clean rhodium (111) surface, ordered monolayer of the carboxylic acid C9H18O2 (R-COOH → RCOO* + ½ H2, R = octyl), 4.6 molecules per nm², 2 per cell by rev-vdW-DF2 (remark: this kind of calculation missed its lab check; such changes were mostly too negative) → change in work function on coating -1.65 eV
Ga monomer on W(100) by r2SCAN+rVV10 (remark: the slab's magnetism may be an artefact) → energy change on exchange with a surface atom 1.220 eV
α-cristobalite SiO2(101) surface with 4.9 single silanol groups/nm², reaction O-SiH2I* + N2O → O-SiHI(OH)* + N2 (oxidant's insertion; following O-H* + SiH2I2 → O-SiH2I* + HI; the grafted Si is bonded to one O of the surface), 1.63 nm² cell by transition-state theory on HSE06-D3(BJ)//r2SCAN+rVV10 with a ωB97M-V cluster correction (remark: not checked against measurements) → log10 of the rate of crossing the barrier in s⁻¹ (from the gas at 1 Torr, per free site, 100 °C) -20.1, log10 of the rate of crossing the barrier in s⁻¹ (from the gas at 1 Torr, per free site, 200 °C) -15.1, log10 of the rate of crossing the barrier in s⁻¹ (from the gas at 1 Torr, per free site, 300 °C) -11.9, log10 of the rate of crossing the barrier in s⁻¹ (from the gas at 1 Torr, per free site, 400 °C) -9.6, log10 of the rate constant of crossing the barrier in s⁻¹ (from the adsorbed state, 100 °C) -14.2, log10 of the rate constant of crossing the barrier in s⁻¹ (from the adsorbed state, 200 °C) -8.6
reaction Al(N(CH3)2)3I* → Al(N(CH3)2)2I* + N(CH3)2* on Al/Cu-terminated η2-CuAl(001) (axes b < c < a) by rev-vdW-DF2 (remark: DFT didn't follow the whole path) → Al-N distance in the transition state (breaking bond) 2.04 Å, magnitude of the transition state's imaginary frequency (rigid slab) 20 cm-1, net Bader charge on the adsorbate in the transition state -0.99 e, zero-point correction to the forward barrier -0.07 eV
ZnTe (space group F-43m), Cl on Te's site at the Zn core of the 30° Shockley partial, Burgers vector 1/6⟨112⟩, line along ⟨110⟩, glide plane (111), core structure: glide set, unreconstructed, one defect per 17.3 Å of line by HSE06 on r2SCAN geometries (remark: the same calculation in r2SCAN missed its lab check in Si; includes the potential of a charged line, which depends on the cell) → binding energy to the dislocation (positive if they attract, Fermi level 0.5 eV above the valence band) -0.11 eV, binding energy to the dislocation (positive if they attract, Fermi level 1.39 eV above the valence band) 0.76 eV
a single Ta adatom on Ir(100) by transition-state theory on PBEsol with r2SCAN+rVV10's prefactor (remark: the same calculation in r2SCAN+rVV10 missed its lab check on barriers; the prefactor is assumed, and may be tenfold off) → rate per path of exchange with a surface atom (25 °C) 2.2e-12 s⁻¹, rate per path of exchange with a surface atom (100 °C) 1.5e-07 s⁻¹, rate per path of exchange with a surface atom (250 °C) 0.046 s⁻¹, rate per path of exchange with a surface atom (400 °C) 52 s⁻¹
ordered Mg0.25Zn0.75Se (space group P-43m), Ge_Mg, an ordered alloy by DD-RSH-CAM (remark: a charge may not be stable) → emission width at 300 K (hole capture at charge +1) 0.46 eV
amorphous In2O3, O atom (of those within 4 Å) whose 1s level changes most at an O vacancy holding one H (charge +1) by HSE06 ΔSCF on r2SCAN geometries (remark: not checked against measurements; a learned potential made the glass; some sites include a lasting rearrangement of the glass) → scatter (1σ) of the core-level O 1s binding-energy shift (over 21 sites) 0.32 eV
gas-phase ligand exchange Pt(CH3)3Cp + SiH2Cl2 → Pt(CH3)2CpCl + SiH2ClCH3 by ωB97X-D3(BJ) → reaction entropy at 298 K and 1 bar -6.6 J/(mol K)
bond-breaking step BH3* → BH2* + hydrogen adatom on molybdenum (110) with a preadsorbed N(CH3)2 density of 2.7 nm⁻², 1.12 nm² cell by r2SCAN+rVV10//rev-vdW-DF2 (remark: not checked against measurements) → reaction energy (each species adsorbed separately) -0.35 eV
antiferrodistortive SrTiO3, Ru_Ti, net spin 2 μB at charge +2 and 3 μB at charge +1 by r2SCAN + one-dimensional multiphonon theory with HSE06 coupling (remark: depends on the cell's size; may include a distortion of the host itself; from an extrapolated curve; such values missed their lab check badly, and real capture can be far faster) → direct multiphonon capture cross-section at 300 K (hole capture at charge +1) 7.1e-18 cm²
gas-phase reaction SiH[N(CH3)2]3 + SiH2Cl2 → SiHCl[N(CH3)2]2 + SiH2ClN(CH3)2 by ωB97X-D3(BJ) → Si-N distance (reacting bond in the first reactant) 1.72 Å, Si-N Mayer bond order (reacting bond in the first reactant) 1.14, Hirshfeld charge on the Si in the first reactant 0.41 e, Si-Cl distance (reacting bond in the second reactant) 2.04 Å, Si-Cl Mayer bond order (reacting bond in the second reactant) 1.18, Hirshfeld charge on the Si in the second reactant 0.35 e
the gas-phase silylation MoI4 + SiH2Cl2 → Mo(SiHCl2)I3 + HI by PW6B95-D3(BJ)//ωB97X-D3(BJ) (ωB97X-V for some structures) (remark: not checked against measurements) → activation enthalpy at 298 K (from separated reactants, triplet path) 102.2 kJ/mol
amorphous InGaZnO_x (In/Ga/Zn molar ratio 2/3/1), H atom (neighbours Ga at 1.62 Å (which has 3 O), In at 1.98 Å (5 O); nearest O at 2.77 and 2.77 Å) at an O vacancy holding one H (charge +1; as H on metal; the missing O was bonded to 1 In and 2 Ga; nearest metals Ga at 1.8 Å, In at 1.9 Å, Ga at 2.8 Å, Ga at 3.3 Å and Ga at 3.4 Å) by HSE06 on r2SCAN geometries (remark: such values missed their lab check, which had only other elements; a learned potential made the glass) → quadrupole coupling C_Q of ²H 0.079 MHz, field-gradient asymmetry η 0.21
GaP (F-43m) with Ge on 6.25% of the P sites (1.5×10²¹ cm⁻³), periodic array of neutral dopants, at the undoped r2SCAN lattice, no spin-orbit coupling by HSE06 on r2SCAN geometries (remark: not checked against measurements; the mass is rough, as the band is strongly mixed) → band velocity relative to the undoped band's (corrected for the array's band folding, at the Fermi surface) 1.04
monoclinic HfO2 (space group P2_1/c), O_i–Ti_Hf, charge -1, spin 1/2, about C1 symmetry, nucleus: Hf with 8 O at 2.05 to 2.33 Å, 2.12 Å from the atom with the most spin by PBEsol on HSE06 geometries (remark: this charge is never the stable one) → net spin on the atom (in its Voronoi cell) -0.010 electrons
a single Pt adatom on Pt(111) with a quarter monolayer of S by GGA-PBEsol (remark: the same calculation in r2SCAN+rVV10 missed its lab check on metal adatoms; the added element's arrangement is assumed) → adsorption energy from the free atom (negative if bound) -4.727 eV
beta-Ga2O3 (space group C2/m), Al on Ga's site next to Li on Ga's site, charge -2, on the Ga site with 6 O at 1.94 to 2.07 Å, atom: O with 1 Ga at 1.79 Å, 1 Al at 1.80 Å and 1 Li at 2.03 Å, 1.8 Å from the defect by HSE06 ΔSCF on r2SCAN geometries (remark: such values missed their lab check) → core-level O 1s binding-energy shift (relative to the same site in the perfect crystal) -1.77 eV, core-level O 1s binding-energy shift (relative to the mean over O's sites in the perfect crystal) -2.00 eV
monolayer HfS2 on a polar monolayer of CuGaP2Se6, √3×√3 on 1×1 cells, rotated by 30°, the polar layer strained to fit, as the polar layer's dipole switches from away from HfS2 to toward it by HSE06-D3(BJ) on r2SCAN+rVV10 geometries (remark: not checked against measurements; probably too large, from the D3 term) → change in energy -2.80 meV/Å²
amorphous InGaZnO_x (In/Ga/Zn molar ratio 5/1/6), 10 non-hydroxyl O atoms (those within 4 Å of the defect) at interstitial H (charge -1; as a hydroxyl; nearest metals Zn at 2.3 Å, In at 2.5 Å, Ga at 2.8 Å, In at 3.0 Å and Zn at 3.2 Å) by r²SCAN (remark: not checked against measurements; a learned potential made the glass; it may ionize in a larger cell; metals trap two of the electrons, and in HSE06 such forms are almost never as stable as charge +1; includes a lasting rearrangement of the glass; without the cell's charged background, about 0.2 eV higher per unit of positive charge) → mean initial-state O 1s binding-energy shift (relative to the same atoms without the defect) -0.15 eV
unsupported (111) nanosheet comprising 6 cationic layers of m-HfO2 (P21/c), bare, doped with 2 Y for Hf and 1 O vacancy per 49 Å² cell, dopants in the outermost cation layer by r2SCAN+rVV10 (remark: not checked against measurements) → mean effective coordination number of Y 5.4, mean bond length of Y 2.285 Å, mean Bader charge of Y 2.25 e, shortest distance from Y to Y 3.63 Å, shortest distance from Y to O vacancy 1.94 Å, mean change in the bond vectors far from the dopants 0.01 Å
6-layer WS2 film with stacking AbA BcB CaC BcB AbA BcB, lettered from the bottom, sites lettered from the bottom, anions in capitals by rev-vdW-DF2 (remark: not checked against measurements; this method probably binds layers somewhat too strongly) → interlayer binding energy (per interface) 22.58 meV/Å²
amorphous indium zinc oxide with an atomic In:Zn ratio of 5:1, O atom (of a hydroxyl; neighbours In at 2.26 Å (which has 6 O), In at 2.30 Å (5 O), In at 2.33 Å (6 O); H at 1.007 Å; 1.01 Å from the defect) at interstitial H (charge +1; as a hydroxyl; nearest metals In at 2.6 Å, In at 2.7 Å, In at 2.8 Å, In at 2.9 Å and In at 3.0 Å) by r²SCAN (remark: such values missed their lab check; a learned potential made the glass; the sign means little, as η is near 1) → quadrupole coupling C_Q of ¹⁷O -2.82 MHz, field-gradient asymmetry η 0.91
Pd2Si (space group P-62m), cadmium diffusion via vacancies, on Pd's site, paired with a vacancy of Pd by RPBE on r2SCAN geometries (remark: not checked against measurements; activation energies built on it missed their lab check) → migration barrier (within the (001) plane) 1.07 eV, upper bound on the migration barrier (in all three dimensions) 1.32 eV, top of the highest hop in which the guest moves (above the lowest guest-vacancy pair) 0.09 eV
amorphous InGaZn4O7 capped with amorphous HfO2, Zn atom (bonded to 4 O at 1.86 to 2.18 Å; 2.7 Å from the defect's centre; 2.6 Å into the amorphous InGaZn4O7 from the interface) at an O vacancy (charge +2; 2.7 Å into the amorphous InGaZn4O7 from the interface) in a stack by HSE06 ΔSCF (remark: atoms' shifts narrowly missed their lab check; one small model of the interface; includes a wider rearrangement of the stack) → core-level Zn 2p binding-energy shift (relative to the same atom without the defect) 0.63 eV
uncharged aqueous species [MoO(H2PO4)(OH)2(H2O)2], distorted octahedral, doublet, ligand bound by 1 phosphoryl O, protonated at phosphoryl O ×2; ligand, in any protonation state: phosphate by B3LYP-D4/C-PCM with no outer waters → highest harmonic wavenumber 3810 cm-1
amorphous gallium zinc oxide with an atomic Ga:Zn ratio of 5:1, Zn atom (bonded to 4 O at 1.91 to 2.05 Å), defect-free, quenched sample 6 by HSE06 on r2SCAN geometries (remark: such values missed their lab check; a learned potential made the glass) → quadrupole coupling C_Q of ⁶⁷Zn 20.8 MHz
intermediate in the aqueous oxidation of the Si-Ge bond of Si(GeH3)3-GeH3 (a cluster model of SiGe) by H2O2 with NH3, 3 further explicit waters, etchant at 1 mol/L, its parts already together, multistep oxidation; at this point: adduct by ωB97M-V/SMD//B3LYP-D4 → Si-Ge Wiberg bond order (bond to the leaving group) 0.92, intrinsic atomic orbital charge on the central Si 0.34 e, intrinsic atomic orbital charge on the leaving Ge 0.20 e, Si-O Wiberg bond order (new bond) 0.35
gaseous SiI(OMe), name: iodo(methoxo)silicon by binary-encounter-Bethe (BEB) theory on G0W0 levels//ωB97X-D3(BJ) (remark: not checked against measurements) → total electron-impact ionization cross section at 70 eV 13.6 Å², total electron-impact ionization cross section at 100 eV 12.8 Å², total electron-impact ionization cross section at 200 eV 9.68 Å², total electron-impact ionization cross section at 500 eV 5.49 Å², total electron-impact ionization cross section at 1000 eV 3.28 Å²
c-BAs, Fe_i, charge +1, 3 unpaired electrons, no free-carrier scattering, 1e20 defects/cm³ by r2SCAN + T-matrix and Boltzmann transport (remark: this method missed its lab check on dopants that give free carriers; leaves out scattering by the defect's spin or reorientation; rough, as its electronic state depends on the k-points) → mean phonon-defect scattering rate from the force-constant change alone (1.5 THz) 0.16 ns⁻¹, mean phonon-defect scattering rate from the force-constant change alone (2 THz) 0.55 ns⁻¹, mean phonon-defect scattering rate from the force-constant change alone (3 THz) 4.0 ns⁻¹, mean phonon-defect scattering rate from the force-constant change alone (4 THz) 29 ns⁻¹, mean phonon-defect scattering rate from the force-constant change alone (6 THz) 74 ns⁻¹, mean phonon-defect scattering rate from the force-constant change alone (8 THz) 71 ns⁻¹
a single Pt adatom on Si(100)-(2×1), with one H on each dimer atom, including any reaction with the surface by GGA-PBEsol (remark: the same calculation in r2SCAN+rVV10 missed its lab check; an atom lies within the surface; it reacts with the surface, and a lower structure may well be missing; the program warned about an electronic state) → binding energy against the free atom (positive if bound) 5.96 eV
VSi2 (space group P6222), He trapped at a vacancy of Si, He next to 7 Si and 5 V by r2SCAN+rVV10 on rescaled r2SCAN geometries (remark: not checked against measurements) → binding energy of interstitial He to the vacancy (positive if they attract, without zero-point energy) 3.24 eV, binding energy of interstitial He to the vacancy (positive if they attract, with zero-point energy from r2SCAN) 3.28 eV